Simulation summary

## ruthenium on Ni sites in the NiAl(110) / Ta-terminated WC-type TaN(0001) coincidence interface, one solute atom per 1.51 nm², matched at 13:20 surface cells, rotated by 16.1°, TaN strained by 1.5% and -0.6%
r²SCAN results
remark: not checked against measurements; an idealized interface, with no sites tried inside the TaN; the host has moments that may be an artifact; the conductor would break within itself first
free-surface segregation energy from a substitutional site in bulk NiAl (negative if bound) (solute on the NiAl fracture surface): 0.03 eV